{"formula": "bulk In2O3", "sg": "Ia-3", "case": "etch reaction 1/2 In2O3(s) + 3 HCl(g) + 2 CH3CN(g) → InCl3(CH3CN)2(g) + 1.5 H2O(g)", "xc": "r2SCAN+rVV10", "energy of the overall reaction per atom removed [eV]": -1.56}
{"formula": "(100) facet of HfF4", "case": "reaction Hf* + 4 F* + CH4(g) → Hf vacancy + HfF3(CH3)(g) + HF(g) at a top Hf atom (originally bonded to 6 F), simulation cell with a 1.52 nm² cross-section parallel to the surface", "xc": "HSE06-D3(BJ)//r2SCAN+rVV10", "remark": "r2SCAN+rVV10 missed its lab check on which materials etch", "energy of the overall reaction per atom removed [eV]": 5.38}
{"formula": "α-Al2O3(0001) slab with a fluorinated surface holding 10.2 F per nm²", "case": "reaction Al* + 3 F* + 2 pyridine(g) → Al vacancy + AlF3(py)2(g) (py = pyridine) at a top Al atom (originally bonded to 3 F and 3 O), 1.37 nm² cell of a rebuilt version of the surface", "xc": "HSE06-D3(BJ)//r2SCAN+rVV10", "remark": "not checked against measurements; the starting site has a lower form; the surface has many rebuilt forms, and lower ones may exist", "energy of the overall reaction per atom removed [eV]": 1.80}
{"formula": "periodic bulk crystal of ZrF4", "sg": "C2/c", "case": "etch reaction ZrF4(s) + 4 H2(g) → ZrH4(g) + 4 HF(g)", "xc": "RPBE//r2SCAN+rVV10", "remark": "only r2SCAN+rVV10 has a lab check's verdict", "energy of the overall reaction per atom removed [eV]": 9.50}
{"formula": "amorphous-state AlOF", "case": "reaction Al* + 3 F* + SiI4(g) → Al vacancy + AlF2I(g) + SiFI3(g) at a top Al atom (originally bonded to 4 F and 2 O), 1.39 nm² cell of a rebuilt version of the surface", "xc": "HSE06-D3(BJ)//r2SCAN+rVV10", "remark": "r2SCAN+rVV10 missed its lab check on which materials etch; one site of one small amorphous model", "energy of the overall reaction per atom removed [eV]": 5.12}
{"formula": "periodic bulk crystal of ZnO", "sg": "P63mc", "case": "etch reaction ZnO(s) + 2 HCl(g) + DME(g) → ZnCl2(DME)(g) + H2O(g) (DME = 1,2-dimethoxyethane)", "xc": "rev-vdW-DF2//r2SCAN+rVV10", "remark": "only r2SCAN+rVV10 has a lab check's verdict", "energy of the overall reaction per atom removed [eV]": -1.07}
{"formula": "amorphous HfO2 with 6.7 F per nm²", "case": "reaction Hf* + 4 F* + 2 NH3(g) → Hf vacancy + HfF4(NH3)2(g) at a top Hf atom (originally bonded to 5 F and 1 O), 1.19 nm² cell", "xc": "r2SCAN+rVV10", "remark": "not checked against measurements; one patch of a glass that a learned potential made; the surface is metastable, as it has a lower form", "energy of the overall reaction per atom removed [eV]": 2.27}
{"formula": "β-ZrF4(-111)", "case": "reaction Zr* + 4 F* + 2 CH4(g) → Zr vacancy + ZrF2(CH3)2(g) + 2 HF(g) at a top Zr atom (originally bonded to 6 F), 1.80 nm² cell", "xc": "HSE06-D3(BJ)//r2SCAN+rVV10", "remark": "r2SCAN+rVV10 missed its lab check on which materials etch", "energy of the overall reaction per atom removed [eV]": 7.04}
{"formula": "bulk Co crystal", "sg": "P63/mmc", "case": "etch reaction Co(s) + 3 PF3(g) → Co(PF3)3(g)", "xc": "rev-vdW-DF2//r2SCAN+rVV10", "remark": "only r2SCAN+rVV10 has a lab check's verdict", "energy of the overall reaction per atom removed [eV]": 0.60}
{"formula": "(01-12) surface of GaF3 with one extra GaF3 unit", "case": "reaction Ga* + 3 F* + 3 Hacac(g) → Ga(acac)3(g) + 3 HF(g) at the added Ga atom (originally bonded to 6 F), simulation cell with a 2.01 nm² cross-section parallel to the surface", "xc": "HSE06-D3(BJ)//r2SCAN+rVV10", "remark": "r2SCAN+rVV10 missed its lab check on which materials etch", "energy of the overall reaction per atom removed [eV]": 1.33}
{"formula": "5-coordinate surface site on α-AlF3(01-12)", "case": "reaction Al* + 3 F* + SiBr4(g) → Al vacancy + AlF2Br(g) + SiFBr3(g) at a top Al atom (originally bonded to 5 F), simulation cell with a 1.92 nm² cross-section parallel to the surface", "xc": "r2SCAN+rVV10", "remark": "this method missed its lab check on which materials etch", "energy of the overall reaction per atom removed [eV]": 5.36}
{"formula": "fluorinated β-Ga2O3(010), with 11.6 F per nm²", "case": "reaction Ga* + 3 F* + 2 SiH4(g) → Ga vacancy + GaH2F(g) + 2 SiH3F(g) at a top Ga atom (originally bonded to 3 F and 2 O), 1.37 nm² cell", "xc": "RPBE//r2SCAN+rVV10", "remark": "r2SCAN+rVV10 missed its lab check on which materials etch; the surface is metastable, as it has a lower form", "energy of the overall reaction per atom removed [eV]": 1.10}
{"formula": "(111) facet of CaF2", "case": "reaction Ca* + 2 F* + Hhfac(g) → Ca vacancy + CaF(hfac)(g) + HF(g) at a top Ca atom (originally bonded to 7 F), simulation cell with a 1.52 nm² cross-section parallel to the surface", "xc": "rev-vdW-DF2//r2SCAN+rVV10", "remark": "r2SCAN+rVV10 missed its lab check on which materials etch", "energy of the overall reaction per atom removed [eV]": 5.18}
{"formula": "periodic bulk crystal of SrF2", "sg": "Fm-3m", "case": "etch reaction SrF2(s) + 2 CH4(g) → Sr(CH3)2(g) + 2 HF(g)", "xc": "HSE06-D3(BJ)//r2SCAN+rVV10", "remark": "only r2SCAN+rVV10 has a lab check's verdict", "energy of the overall reaction per atom removed [eV]": 9.98}
{"formula": "bulk CoCl2", "sg": "R-3m", "case": "etch reaction CoCl2(s) + en(g) → CoCl2(en)(g) (en = ethylenediamine)", "xc": "rev-vdW-DF2//r2SCAN+rVV10", "remark": "only r2SCAN+rVV10 has a lab check's verdict", "energy of the overall reaction per atom removed [eV]": -0.04}
{"formula": "(01-12) facet of InF3", "case": "reaction In* + 3 F* + C2H6(g) → In vacancy + InF2(C2H5)(g) + HF(g) at a top In atom (originally bonded to 6 F), simulation cell with a 1.17 nm² cross-section parallel to the surface", "xc": "r2SCAN+rVV10", "remark": "this method missed its lab check on which materials etch", "energy of the overall reaction per atom removed [eV]": 5.53}
{"formula": "bulk MgCl2", "sg": "R-3m", "case": "etch reaction MgCl2(s) + 2 CH3CN(g) → MgCl2(CH3CN)2(g)", "xc": "RPBE//r2SCAN+rVV10", "remark": "only r2SCAN+rVV10 has a lab check's verdict", "energy of the overall reaction per atom removed [eV]": 0.07}
{"formula": "(10-14) facet of NiCl2", "case": "reaction Ni* + 2 Cl* + 2 PEt3(g) → Ni vacancy + NiCl2(PEt3)2(g) at a top Ni atom (originally bonded to 5 Cl), simulation cell with a 1.44 nm² cross-section parallel to the surface", "xc": "rev-vdW-DF2//r2SCAN+rVV10", "remark": "not checked against measurements; another spin state is close in energy; its electronic state is in doubt", "energy of the overall reaction per atom removed [eV]": -0.87}
{"formula": "fluorinated monoclinic ZrO2(-111), with 18.0 F per nm²", "case": "reaction Zr* + 4 F* + 4 HBr(g) → Zr vacancy + ZrBr4(g) + 4 HF(g) at a top Zr atom (originally bonded to already come out onto the surface, 6.4 Å from its site, and has 6 F), in a rebuilt form of the surface, 1.33 nm² cell", "xc": "rev-vdW-DF2//r2SCAN+rVV10", "remark": "r2SCAN+rVV10 missed its lab check on which materials etch; the surface has many rebuilt forms, and lower ones may exist; the surface is metastable, as it has a lower form", "energy of the overall reaction per atom removed [eV]": 2.86}
{"formula": "ZnF2(110)", "case": "reaction Zn* + 2 F* + 2 HCl(g) → Zn vacancy + ZnCl2(g) + 2 HF(g) at a top Zn atom (originally bonded to 5 F), 1.65 nm² cell", "xc": "rev-vdW-DF2//r2SCAN+rVV10", "remark": "r2SCAN+rVV10 missed its lab check on which materials etch", "energy of the overall reaction per atom removed [eV]": 1.88}
{"formula": "periodic bulk crystal of CuO", "sg": "P21/c", "case": "etch reaction CuO(s) + 2 Hhfac(g) → Cu(hfac)2(g) + H2O(g)", "xc": "RPBE//r2SCAN+rVV10", "remark": "only r2SCAN+rVV10 has a lab check's verdict; r2SCAN+rVV10 distorts this crystal's cell", "energy of the overall reaction per atom removed [eV]": -0.48}
{"formula": "periodic bulk crystal of ScF3", "sg": "Pm-3m", "case": "etch reaction ScF3(s) + pyridine(g) → ScF3(py)(g) (py = pyridine)", "xc": "HSE06-D3(BJ)//r2SCAN+rVV10", "remark": "only r2SCAN+rVV10 has a lab check's verdict", "energy of the overall reaction per atom removed [eV]": 2.11}
{"formula": "bulk LaF3", "sg": "P-3c1", "case": "etch reaction LaF3(s) + HCl(g) → LaF2Cl(g) + HF(g)", "xc": "RPBE//r2SCAN+rVV10", "remark": "only r2SCAN+rVV10 has a lab check's verdict", "energy of the overall reaction per atom removed [eV]": 2.44}